SiO2/Si0.75Ge0.25(001) strained to Si, O atom (bonded to 2 Si at 1.63 to 1.64 Å with an angle of 134°; 4.0 Å from the defect's centre; 2.5 Å into the amorphous SiO2 from the interface) at an O vacancy (charge 0; 5.6 Å into the amorphous SiO2 from the interface) in a stack
functional: HSE06 ΔSCF
remark: atoms' shifts narrowly missed their lab check; one small model of the interface; the alloy is an ordered stand-in
O 1s BE shift vs. the same atom without the defect: 0.04 eV

monoclinic ZrO2(010) sandwiched between TiN(001) electrodes with an excess of 5.5 O atoms/nm², Ti atom (bonded to 5 N at 2.00 to 2.38 Å, 1 O at 2.20 Å and 1 Cl at 2.39 Å; bonded to the added Cl; in the electrode's outer plane) at Cl on O's site (2.1 Å into the monoclinic ZrO2(010) from the electrode's outer plane) in a stack
functional: LAK ΔSCF on r2SCAN geometries
remark: atoms' shifts narrowly missed their lab check; one small model of the interface
EB(Ti 2p3/2) relative to EF, calibrated to one measured peak: 455.68 eV
EB(Ti 2p) − mean EB(Ti 2p, defect-free electrode interior): 0.76 eV

non-crystalline In–Ga–Zn oxide with [In]:[Ga]:[Zn] = 5:1:3, In atom (bonded to 5 O at 2.03 to 2.24 Å), defect-free, quenched sample 3
functional: HSE06 on r2SCAN geometries
remark: such values missed their lab check, which had only other elements; a learned potential made the glass
QCC C_Q for In-115: -168 MHz

4H-carborundum, Ge dopant on a C site, on the 2b site with 4 Si neighbours at a mean 1.88 Å
functional: hybrid DFT (HSE06)
ZPL energy for electron capture by the +1 charge state: 2.74 eV
relaxation energy for electron capture in charge state +1: 0.32 eV
mean phonon energy of the q → q − 1 electron-capture transition with q = +1: 86 meV
HR factor S, lower limit (e⁻ capture, charge state +1): 3.8
classical barrier for nonradiative electron capture in the +1 charge state: 4.51 eV
photoluminescence peak energy for radiative recombination of a conduction-band electron with the defect in charge state +1: 2.42 eV

cleavage of the Si–N bond in the silicon nitride model cluster Si(NHSiH3)2F-NHSiH3 by aqueous HF2⁻ in the presence of NH4⁺, 3 further explicit waters, etchant at 1 mol/L, its parts already together, associative path
functional: ωB97M-V/C-PCM//B3LYP-D4
remark: this method missed its lab check; the change with temperature is unreliable; ωB97M-V's Si-N barriers are far below those from measured etch rates
common logarithm of the transition-state theory (TST) rate per bond per second with 1 molar pre-associated etchant at 80 °C: 2.7

Ga2O3 in the amorphous state, O atom (neighbours Ga at 1.86 Å (which has 5 O), Ga at 1.90 Å (5 O), Ga at 1.92 Å (5 O)), defect-free, quenched sample 1, 1 eV broadening, energy scale calibrated to ZnO's measured peak
functional: LAK with a full core hole on r2SCAN geometries
remark: such values missed their lab check; a learned potential made the glass
onset energy of the oxygen K-edge NEXAFS spectrum at the 0.25 Mb level: 532.82 eV
normalized first moment of the O K-edge XAS spectrum over 528–548 eV: 539.12 eV
O K-edge XAS peak position (1st of 2 peaks): 534.9 eV
O K-edge XAS peak position (peak 2 of 2): 539.7 eV

non-crystalline In–Ga–Zn oxide with [In]:[Ga]:[Zn] = 1:2:1, O atom (bonded to 3 Ga; 3.78 Å from the defect) at an O vacancy holding one H (charge -1; as H on metal; the missing O was bonded to 2 In and 1 Ga; nearest metals Ga at 1.6 Å, In at 1.9 Å, In at 2.3 Å, In at 3.2 Å and Zn at 3.3 Å)
functional: HSE06 on r2SCAN geometries
remark: such values missed their lab check; a learned potential made the glass; metals trap two of the electrons, and in HSE06 such forms are almost never as stable as charge +1
¹⁷O NMR quadrupolar coupling parameter C_Q: 6.16 MHz

gas-phase dissociation PhPO3H2 → C6H6O3P (SMILES [O]P(=O)(O)c1ccccc1) + H, parent molecule: phenylphosphonic acid
functional: B2GP-PLYP-D3(BJ)//ωB97X-D3(BJ)
remark: not checked against measurements
bond strength (BDE, 0 K): 4.79 eV

OH-terminated amorphous HfO2 (6.7 OH nm⁻²), HfCl4 adsorbed on a full inhibitor layer of HCOOH (bound by HCOOH + OH* → CHO2* + H2O; 6.7 per nm²), less one molecule per cell,, 1.19 nm² cell
functional: transition-state theory on ωB97M-V//r2SCAN+rVV10
remark: not checked against measurements; one patch of a glass that a learned potential made; with estimated vibrations
Arrhenius activation energy of molecular desorption at 250 °C: 1.36 eV
log10 of the rate coefficient for molecular desorption in s⁻¹ at 150 °C: 2.0
log10 of the rate coefficient for molecular desorption in s⁻¹ at 250 °C: 5.1
log10 of the rate coefficient for molecular desorption in s⁻¹ at 350 °C: 7.2

ZnO (wurtzite), Be content 25% of cation sites, (0001) film at -1% biaxial strain, one quasi-random Zn36Be12O48 cell, single domain
functional: DFT (r2SCAN)
remark: not checked against measurements
piezoelectric constant e33: 0.65 C/m2
piezoelectric constant e31: -0.69 C/m2
piezoelectric constant e15: -0.47 C/m2
piezoelectric modulus e31,f of a laterally clamped film: -0.98 C/m2

clean (0001)-oriented α-Al2O3 surface, reacted NF3 (split into NO (with O from the slab, with no bond to the surface) and 3 × F (on Al)), coverage 0.73 per nm²
functional: r2SCAN on r2SCAN+rVV10 geometries
remark: other products may be lower
adsorbate-induced VL shift vs. the surface before adsorption: 0.85 eV

perovskite compound SrTiO3, (001) film at -0.5% biaxial strain, space group I4/mcm, pseudocubic axes a ≤ b
functional: DFT (LDA)
remark: the same calculation in PBEsol on the r2SCAN+rVV10 structure missed its lab check
clamped-ion permittivity ε∞,a: 6.33
relative permittivity at optical frequencies for E ∥ b: 6.33
optical dielectric constant along the c axis: 6.36

H interstitial at SiO2/4H-SiC interfaces on the two polar faces, 4.6 Å into the 4H-SiC from interface 1, the Si face, (0001), of 4H-SiC against SiO2, bonded to 1 C + 1 Si at charge +1, bonded to 3 Si at charge -1, Fermi level at the VBM of 4H-SiC, against H2 molecules
functional: HISS
remark: one site in one model; not checked against measurements
defect formation energy in charge state +1: 0.27 eV
defect formation energy in charge state 0: 2.94 eV

clean tungsten (110) surface, reaction BuPO3H2 → O2P(OH)Bu* + H* (by O-H scission; BuPO3H2 = butylphosphonic acid), 1.13 nm² cell
functional: r2SCAN+rVV10
partial charge of the reacting H atom at the transition state from Bader analysis: 0.34 e

gaseous ZrCpMe3, name: (cyclopentadienyl)trimethylzirconium
functional: PBE0-D3(BJ)//ωB97X-D3(BJ)
remark: not checked against measurements
vertical ionization energy: 8.55 eV
ionization energy (adiabatic): 8.02 eV
AEA: 0.07 eV
anion vertical detachment energy: 0.62 eV

non-crystalline In–Ga–Zn oxide with [In]:[Ga]:[Zn] = 1:3:6, Zn atom (bonded to 4 O; 3.57 Å from the defect) at an O vacancy (charge 0; the missing O was bonded to 1 In, 2 Ga and 1 Zn; nearest metals Ga at 1.7 Å, Ga at 1.7 Å, Zn at 1.8 Å, In at 2.7 Å and Ga at 3.2 Å)
functional: DFT (r2SCAN)
remark: such values missed their lab check; a learned potential made the glass
C_Q (e²qQ/h) of ⁶⁷Zn: 42.2 MHz
EFG tensor asymmetry: 0.59

strontium-doped ZrO2 in the polar Pca2_1 phase, Sr on 3.12% of cation sites with compensating V_O on 1.56% of O sites, (111) film at -3% biaxial strain, one quasi-random Zr31SrO63 cell, uniform polarization reversal with oxygen crossing the cation planes, through Pbcm
functional: HSE06 on r2SCAN+rVV10 geometries
remark: not checked against measurements
energy barrier for polarization reversal: 130.8 meV per formula unit

antipolar orthorhombic (Pbca) HfO2 with Gd on 12.5% of the cation sites, Ge on 6.25% of the cation sites and compensating vacancies on 3.12% of the O sites, stress-free, one quasi-random Hf26Gd4Ge2O62 cell
functional: r2SCAN+rVV10
remark: a more distorted form of the stress-free antipolar phase is lower
average Bader charge of Gd: 2.21 e
average Bader charge of Hf: 2.72 e
average Bader charge of Ge: 2.48 e
average Bader charge of O: -1.36 e

non-crystalline SiBCN with 8 atom % H (represented by Si28B24N54C8H10), one N2 molecule, at one cell's lowest site, centred 2.71 Å from the nearest atom of the undisturbed glass, closest contact N to H 2.45 Å
functional: PBE0-D3(BJ) on r2SCAN+rVV10 geometries
remark: not checked against measurements; the glass is a bond-switching model; for the intact gas, which may also react with the glass
insertion energy (from the gas phase, negative when bound): -0.19 eV

gas-phase abstraction Ir(EtCp)(chd) + CH3 → Ir(cyclo[CH2CHCHCHCHCH])(EtCp) + CH4, chd: 1,3-cyclohexadiene
functional: r2SCAN-D4//ωB97X-D3(BJ)
remark: the same calculation in ωB97M-V missed its lab check on transition metals' reaction enthalpies
ΔrH(298 K): -66.8 kJ/mol

formation of Si(NH2)2(NHSiH3)(OP(O)(OH)2) and NH3 from Si(NH2)3(NHSiH3) and H3PO4 in water, undissociated molecules at 1 mol/L in pure water, no explicit solvent
functional: DLPNO-CCSD(T)/CBS//B3LYP-D4 plus ωB97M-V/SMD solvation
remark: checked against only a few measurements
ΔrG(25 °C): -78.3 kJ/mol

lone Sr atom on free-standing defective graphene with a two-atom vacancy, at the transition state for passing through
functional: r2SCAN+rVV10
out-of-plane distance from the center plane of the sheet: 0.00 Å
QTAIM charge of Sr: 1.41 e
Hirshfeld atomic spin moment, Sr: 0.18 Bohr magnetons
N↑ − N↓: 2 Bohr magnetons
shortest strontium–carbon distance: 2.26 Å
energy required to deform the sheet: 5.01 eV

otherwise H-covered Si(110), reaction AsH2C(CH3)3(g) → AsHC(CH3)3* + H* (dissociative adsorption) at two bonded surface atoms (bare Si and bare Si), 1.25 nm² cell
functional: transition-state theory on r2SCAN+rVV10
remark: this method missed its lab check on barriers
lg(k/s⁻¹), adsorbed state → TS, at 400 °C: 9.6
lg(k/s⁻¹), adsorbed state → TS, at 600 °C: 10.4
lg(k/s⁻¹), adsorbed state → TS, at 800 °C: 10.9
lg(k/s⁻¹), adsorbed state → TS, at 1000 °C: 11.3

Al(CH3CH(CH2)CH3)3F adsorbed on the Al/Ir-terminated IrAl(110) surface
functional: rev-vdW-DF2
remark: this method missed its lab check; a bond is so stretched that an adsorbate may be little more than its pieces
reaction energy to form it from solid aluminum and gaseous CH4, HF and H2: 4.67 eV

Mo(110), with half a layer of O in threefold hollows (2×1), after adsorbing 14.3 Cl per nm², removal of one surface atom as MoO2Cl2(g), 1.12 nm² cell
functional: RPBE//r2SCAN+rVV10
remark: not checked against measurements; a rebuilt layer, which a real surface needn't reach; an upper bound
removal energy at the easiest site found, with any ligands taken from the surface: 1.44 eV

C54-titanium disilicide, diffusion of the P_Si-Va_Si complex, path: the lowest for long-range travel along one line
functional: DFT-PBEsol
remark: a rival form or path lies close; not checked against measurements
migration barrier at a hydrostatic volumetric strain of -1.5%: 0.901 eV
migration barrier at a hydrostatic volumetric strain of +1.5%: 0.856 eV
migration energy at -2% biaxial strain in the (001) plane: 0.927 eV
migration energy at +2% biaxial strain in the (001) plane: 0.829 eV
activation energy for migration with uniaxial stress along [100] giving -1% strain: 0.915 eV
activation energy for migration with uniaxial stress along [100] giving +1% strain: 0.844 eV

the aqueous cleavage of the Si-Ge bond of Si(GeH3)(OH)2-GeH3 (a cluster model of SiGe) by HF2⁻, 3 further explicit waters, etchant at 1 mol/L, associative path
functional: ωB97M-V/C-PCM//B3LYP-D4
remark: this method missed its lab check
ΔGPC relative to isolated reactants (T = 25 °C): -88.0 kJ/mol

hydroxylated α-cristobalite SiO2(101) (single silanols, 4.9 OH/nm²), C atom (in C8H19MoN2; bonded to 3 H and C; one of 6 alike) of the adsorbed product of the step O-Mo(NtBu)2(NMe2)* → O-MoH(NtBu)2* + MeN=CH2 (earlier: Mo(NtBu)2(NMe2)2 binds at O-H and loses NMe2 as HNMe2), coverage 0.61 per nm²
functional: PBEsol ΔSCF on r2SCAN+rVV10 geometries
remark: not checked against measurements; the product may have lower forms
core-level C 1s binding-energy shift (relative to C bonded to 3 H and C in gaseous Mo(NtBu)2(NMe2)2): 0.10 eV

isolated neutral Se–I atom pair, lowest electronic state found, head-on collision, by centre-of-mass energy
functional: scalar-relativistic ωB97M-V
remark: not checked against measurements
closest-approach distance at 1000 eV: 0.677 Å
closest-approach distance at 3000 eV: 0.4762 Å

HfF4(100), reaction Hf(OiPr)* + 3 F* → Hf vacancy + HfF3(OiPr)(g) at a top Hf atom (originally bonded to 6 F), 1.52 nm² cell
functional: RPBE//r2SCAN+rVV10
remark: not checked against measurements
E_des(etch product): 0.99 eV

orthorhombic Al3Zr2 [Fdd2, #43], r2SCAN structure, axes c < a < b
functional: r2SCAN+SOC
ballistic-limit conductance per cross-sectional area, current crossing the (111) plane: 0.429 ×10¹⁵ S/m²

initially bare Al(110), after adsorbing 4.4 H per nm², reaction 1/2 H2(g) → H(surface), 0.90 nm² cell
functional: rev-vdW-DF2//r2SCAN+rVV10
remark: r2SCAN+rVV10 missed its lab check; a rebuilt layer, which a real surface needn't reach
integral reaction energy at this coverage, averaged from zero coverage: 0.03 eV
mean energy of reaction for raising the coverage from 2.2 per nm² to this value: 0.00 eV